First-principles data

[r²SCAN] barium silicide (BaSi2) in I4_1/amd, #141, (213) surface: E_surf = 0.59 J/m^2
[r²SCAN] cerium rhodium silicide Ce4Rh12Si in Im-3m, #229, (110) surface: E_surf = 1.85 J/m^2
[r²SCAN] intermetallic Mn3Fe9Rh (011) in P1, #1: E_surf = 2.47 J/m^2
[r²SCAN] AgCu2PS4 in Pmn21, (010) surface: E_surf = 0.21 J/m^2
[r2SCAN+rVV10] potassium tetracyanothallate(III) (KTl(CN)4) in I4_1/a, #88, (110) surface: E_surf = 0.19 J/m^2
[r²SCAN] Fe4Si in I4/m, (100) surface: E_surf = 2.16 J/m^2
[r2SCAN+U] BaMnPO4F2 (001) in P2_1/c, #14: E_surf = 0.66 J/m^2
[r2SCAN+U] β-manganese(II) pyrovanadate (31-1) in C2/m, #12: E_surf = 0.70 J/m^2
[r²SCAN] La2Rh4In3 in Cmce, (101) surface: E_surf = 1.19 J/m^2
[r2SCAN+rVV10] mercury cadmium sulfide Hg2CdS3 in Cc, #9, (13-3) surface: E_surf = 0.44 J/m^2
[r2SCAN+rVV10] lanthanum yttrium oxide La2YO3 in P-3m1, #164, (0001) surface: E_surf = 1.30 J/m^2
[r²SCAN] intermetallic SmNi2Sn2 (211) in P4/nmm, #129, nonmagnetic calculation: E_surf = 1.31 J/m^2
[PBEsol] Sr5Tl3 in I4/mcm, (102) surface: E_surf = 0.50 J/m^2
[r²SCAN] MgSr3Ge2O8 (102) in C2/c, #15: E_surf = 1.10 J/m^2
[r²SCAN] chalcopyrite-type zinc silicon diphosphide (100): E_surf = 1.13 J/m^2
[r²SCAN] MnZnSi2O6 (13-1) in C2/c, #15: E_surf = 1.03 J/m^2